DFT results

Compound; System; Functional; Remark; Binding energy per atom relative to isolated adatoms (positive = bound) [eV]; Dissociation energy for loss of one atom as an isolated adatom [eV]
cluster of 2 Sn atoms on adsorbate-free Ge(100) in the p(2×2) buckled-dimer reconstruction; lowest-energy structure found, unreacted with the surface; rev-vdW-DF2; the same calculation in r2SCAN+rVV10 missed its lab check; 0.26; 0.53